First-principles data

Q: What does rev-vdW-DF2 give for Ir(CH3C(O)CHC(CH2)O)(CO)2 adsorbed on Ir(100)?
A: The maximum Ir-C bond length within the adsorbate is 2.06 Å.